Calculated properties

Formula  System  Method  Remark  Result
(101) face of low-cristobalite SiO₂ carrying 4.9 F atoms per nm²  one impact of a neutral 50 eV Ar atom, vertical incidence, aimed 0.1 Å from the highest Si, line passing 0.72 Å from an F at z = +1.3 Å and 0.10 Å from an Si at z = −0.1 Å (z up from the top), slab 0 K, depth below the host's top atom, negative above  r2SCAN molecular dynamics  one trajectory, not a mean  kinetic energy of the slab (at 0.8 fs) 0.00 eV; kinetic energy of the slab (at 5 fs) 0.00 eV; kinetic energy of the slab (at 9.2 fs) 0.03 eV; kinetic energy of the slab (at 13.5 fs) 1.68 eV; kinetic energy of the slab (at 16.1 fs) 7.68 eV; kinetic energy of the slab (at 19.2 fs) 18.45 eV
clean (110) surface of molybdenum  one impact of a neutral 25 eV Xe atom, incidence: normal, aim offset: 0.1 Å from the highest Mo, impact parameters: 0.10 Å (Mo, top) and 1.47 Å (Mo, 2.1 Å below top), slab: 0 K, depth origin: highest host atom (negative = above)  r2SCAN molecular dynamics  the total energy wasn't well conserved; one trajectory, not a mean  kinetic energy of the slab (at 450.8 fs) 3.37 eV; kinetic energy of the slab (at 534.8 fs) 4.21 eV
tungsten (110) after deposition of 7.1 Cl per nm² onto the bare surface  one impact of a neutral 25 eV Ar atom, incident along the normal, aimed at a point 0.1 Å from the highest atom, which is Cl, on a line that passes 0.08 Å from Cl 1.9 Å above the top and 1.30 Å from W 0.1 Å below the top, slab at 0 K, depths below the host's highest atom, negative above it  r2SCAN molecular dynamics  one trajectory, not a mean  kinetic energy of the slab (at 78.7 fs) 14.39 eV; kinetic energy of the slab (at 104.5 fs) 9.29 eV; kinetic energy of the slab (at 125.9 fs) 8.14 eV; kinetic energy of the slab (at 148.3 fs) 7.15 eV; kinetic energy of the slab (at 170.6 fs) 7.57 eV; kinetic energy of the slab (at 192.9 fs) 9.34 eV
bare Cu(111)  one impact of a neutral 25 eV Xe atom, incident along the normal, on a line that passes 0.71 Å from Cu at the top and 1.90 Å from Cu at the top, slab at 0 K, depths below the host's highest atom, negative above it  r2SCAN molecular dynamics  one trajectory, not a mean  kinetic energy of the slab (at 1.3 fs) 0.00 eV; kinetic energy of the slab (at 11.6 fs) 0.00 eV; kinetic energy of the slab (at 22.3 fs) 0.00 eV; kinetic energy of the slab (at 33 fs) 0.01 eV; kinetic energy of the slab (at 44.2 fs) 0.34 eV; kinetic energy of the slab (at 51.9 fs) 4.09 eV